Calculated properties

crystal; case; functional; remark; barrier to migrate 10 Å from its lowest site [eV]
Ru interstitial in a-Ta2O5; charge 0, mean over cells; HSE06 on r2SCAN geometries; "not checked against measurements; a learned potential made the glass"; 2.23